Calculated properties

Within r2SCAN+rVV10, Zn_6 on single-layer MoSe₂ (lowest flat-lying form) is found to have a closest Zn···Zn contact within the cluster of 2.53 Å, a closest contact with a surface Se atom of 2.99 Å, a Bader net charge on the supported cluster (positive = electron-deficient) of 0.48 e, a Hirshfeld-partitioned net spin moment on the supported cluster of 0.0 μB and a cluster adhesion energy referenced to the unrelaxed gas-phase cluster in its supported shape (positive means bound) of 2.00 eV. a 6-atom Zn cluster on bare InP(110) (lowest heaped or upright form) was studied in r2SCAN+rVV10, where its closest Zn···Zn contact within the cluster equals 2.37 Å, its closest contact with a surface P atom equals 2.31 Å, its Bader net charge on the supported cluster (positive = electron-deficient) equals 1.27 e, its Hirshfeld-partitioned net spin moment on the supported cluster equals 0.0 μB and its cluster adhesion energy referenced to the unrelaxed gas-phase cluster in its supported shape (positive means bound) equals 6.23 eV. Within r2SCAN+rVV10, a 4-atom Zn cluster on monolayer 1T-PtSe2 (lowest heaped or upright form) is found to have a closest Zn···Zn contact within the cluster of 2.42 Å, a closest contact with a surface Se atom of 2.55 Å, a Bader net charge on the supported cluster (positive = electron-deficient) of 1.00 e, a Hirshfeld-partitioned net spin moment on the supported cluster of 0.0 μB and a cluster adhesion energy referenced to the unrelaxed gas-phase cluster in its supported shape (positive means bound) of 2.47 eV. Within r2SCAN+rVV10, Zn_4 cluster on the clean TiC(100) surface (lowest flat-lying form) is found to have a closest Zn···Zn contact within the cluster of 2.46 Å, a closest contact with a surface C atom of 2.05 Å, a Bader net charge on the supported cluster (positive = electron-deficient) of 0.64 e, a Hirshfeld-partitioned net spin moment on the supported cluster of 0.0 μB and a cluster adhesion energy referenced to the unrelaxed gas-phase cluster in its supported shape (positive means bound) of 4.69 eV. a cluster of 5 Zn atoms on the clean β-Mo₂N(001) surface (lowest flat-lying form) was studied in DFT-PBEsol, where its closest Zn···Zn contact within the cluster equals 2.89 Å, its closest contact with a surface N atom equals 2.09 Å, its Bader net charge on the supported cluster (positive = electron-deficient) equals -0.34 e, its Hirshfeld-partitioned net spin moment on the supported cluster equals 0.0 μB and its cluster adhesion energy referenced to the unrelaxed gas-phase cluster in its supported shape (positive means bound) equals 8.62 eV. Within DFT-PBEsol, Zn_2 cluster on the clean RuO₂(110) surface (lowest heaped or upright form) (remark: the slab's magnetism may be an artefact) is found to have a closest Zn···Zn contact within the cluster of 2.42 Å, a closest contact with a surface O atom of 1.92 Å, a Bader net charge on the supported cluster (positive = electron-deficient) of 1.00 e, a Hirshfeld-partitioned net spin moment on the supported cluster of 0.0 μB and a cluster adhesion energy referenced to the unrelaxed gas-phase cluster in its supported shape (positive means bound) of 1.64 eV. Zn_3 cluster on the clean NiAl(110) surface (lowest heaped or upright form) was studied in r2SCAN+rVV10, where its closest Zn···Zn contact within the cluster equals 2.44 Å, its closest contact with a surface Ni atom equals 2.40 Å, its Bader net charge on the supported cluster (positive = electron-deficient) equals 0.10 e, its Hirshfeld-partitioned net spin moment on the supported cluster equals 0.0 μB and its cluster adhesion energy referenced to the unrelaxed gas-phase cluster in its supported shape (positive means bound) equals 4.31 eV.